1. Al1 Mn1 Os1 (space group P4/nmm): MACE-MPA-0 (machine-learned potential) formation energy from the elements -0.22 eV per atom
2. C5 Nb1 W4 (space group Amm2): PET-OMAD-S (machine-learned potential) formation energy from the elements -0.26 eV per atom
3. Al1 Ni2 W1 (space group P4/mmm): r2SCAN+rVV10 formation energy from the elements -0.26 eV per atom
4. PtCu2Al4 (space group Cmmm): rSCAN (remark: doubtful: it includes the strain energy of another functional's geometry) formation energy from the elements -0.51 eV per atom
5. Ag1 In2 Li1 Se4 (space group I-4): DFT-LDA (remark: doubtful: it includes the strain energy of another functional's geometry) formation energy from the elements -0.58 eV per atom
6. Br4 Cs2 I2 Mn1 Sr1 (space group I4/mmm): r²SCAN formation energy from the elements -1.93 eV per atom
7. At2 H4 Li5 Na1 (space group C222): GGA-PBEsol formation energy from the elements -0.59 eV per atom
8. Al2 Ga2 N1 P3 (space group C2): PET-OMAD-S (machine-learned potential) formation energy from the elements -0.53 eV per atom
9. B1 Cu2 Ga1 Te4 (space group I-4): HSE formation energy from the elements -0.18 eV per atom
10. ScZn5 (space group F-43m): HSE formation energy from the elements -0.11 eV per atom
11. Cu1 Sc1 Se2 (space group C2/m): HSE formation energy from the elements -1.34 eV per atom
12. Mo3 Se7 Ta1 Te1 (space group P3m1): optB88-vdW formation energy from the elements -0.63 eV per atom